Simulation summary

P63/mmc Ti(0001) on Fd-3m Si(111)
functional: r2SCAN+rVV10
shortest distance across the interface: 2.51 Å
interface dipole Δ: 0.180 eV

C15 YNi$_2$ (110)/cubic LaSn$_3$ (100) junction, coincidence cell 3
functional: r2SCAN+rVV10
work per unit area to separate the interface into two free surfaces: 2.82 J/m^2
shortest distance across the interface: 2.56 Å
contact potential difference V$_{CPD}$: -0.426 eV

Ni$_3$FeSe$_4$ in P$\bar{3}$m1, double counting: fixed, kelvin: 600
functional: r2SCAN+DMFT at 600 K with a fixed double counting
magnetic-ion contribution to the states at the poorer edge of the DMFT gap (0 if there is no gap or a wide band sets it): 0.00 %

cubic KMgF$_3$ (100)/cubic Ge (100) stack
functional: r2SCAN+rVV10 with HSE06 band edges
valence band lineup (KMgF$_3$ measured from Ge): -5.59 eV
conduction band lineup (KMgF$_3$ measured from Ge): 3.53 eV